Computed values

formula; symmetry; system; functional; remark; computed direct gap Eg,dir [eV]
ordered RuGe0.25Si0.75; R3; (11-20)-plane biaxial strain: +1.2%; r²SCAN0; doubtful: the step to a band edge, which was taken from another method's bands, may not hold here; 1.584
W4S5Se3; P3m1; -2% biaxial strain in the (0001) plane; HSE06@PBE; -; 2.102
Ga3Se2S; -; sheet, +1.5% biaxial strain in its plane; GLLB-SC; -; 2.862
ZnSc2S2Se2; Cmm2; -; HSEsol; -; 3.070